Computed values

Q: What does SOGGA give for SnSi3CGe3 [Pmm2]?
A: The D(E) averaged from about 0.4 eV below to about 0.4 eV above EF is 0.156 states/eV per atom.